Simulation summary

According to HSE06 hybrid DFT, K2ThSnSeS3 (Pm, No. 6) (remark: doubtful: it includes the strain energy of another functional's geometry) has an energy relative to the composition-weighted average of K2ThSnSe4 and K2ThSnS4 in their P2/m forms of 9.417 meV per atom.

At the r²SCAN+D3(BJ)-ATM level, K2ThSnSe3S (Pm) (remark: doubtful: it includes the strain energy of another functional's geometry) shows an energy relative to the composition-weighted average of K2ThSnSe4 and K2ThSnS4 in their P2/m forms of -3.621 meV per atom.